First-principles data

compound	space group	case	theory	remark	highest Γ-point phonon frequency [cm-1]
TaNbP2	#51	-	SevenNet-l3i5 (machine-learned potential)	without LO-TO splitting	374
AgSbSeTe	#156	+1% isotropic strain within the (0001) plane	MACE-MPA-0 (machine-learned potential)	without LO-TO splitting	137